Simulation summary

Compound	Space group	Functional	Remark	Energy of mixing from KRbSn2O3 and KRbSn2S3 in the R-3m structure [meV/atom]
Sn2RbKS2O	No. 12	r2SCAN0	doubtful: it includes the strain energy of another functional's geometry	-3.788